At the HISS level, the Au–Mn complex (Au_Si–Mn_i) in diamond cubic elemental silicon in Fd-3m, #227 (μ_tot(q = +1) = 3 μB, μ_tot(q = 0) = 4 μB) (remark: may be a broken-symmetry spin state; such values missed their lab check) shows a reorganization energy in charge state +1, from the optimized geometry of charge state 0 of 0.11 eV, a Huang–Rhys S of the final charge state +1 after a vertical transition at the geometry of charge state 0 of 5.6, an effective phonon energy ħΩ in charge state +1, along the +1/0 configuration coordinate of 20 meV, a reorganization energy in charge state 0, from the optimized geometry of charge state +1 of 0.11 eV, a Huang–Rhys S of the final charge state 0 after a vertical transition at the geometry of charge state +1 of 5.5 and an effective phonon energy ħΩ in charge state 0, along the +1/0 configuration coordinate of 20 meV. According to HISS, Pd replacing Zr (Pd_Zr) in monoclinic zirconium(IV) oxide (net magnetization 2 μB (q = +2), 1 μB (q = +1), metastable geometry for q = +1) (remark: the same atoms are lower as another defect; such values missed their lab check) has a reorganization energy in charge state +2, from the optimized geometry of charge state +1 of 1.16 eV, a Huang–Rhys S of the final charge state +2 after a vertical transition at the geometry of charge state +1 of 33, an effective phonon energy ħΩ in charge state +2, along the +2/+1 configuration coordinate of 30 meV, a reorganization energy in charge state +1, from the optimized geometry of charge state +2 of 1.08 eV, a Huang–Rhys S of the final charge state +1 after a vertical transition at the geometry of charge state +2 of 29 and an effective phonon energy ħΩ in charge state +1, along the +2/+1 configuration coordinate of 32 meV.